Computed values

Compound & Space group & System & Method & Atomic volume [Å³/atom] \\
\hline
HfNiGeSi & Pm & +2.4% equibiaxial strain in (001) & DFT (PBE) & 16.2 \\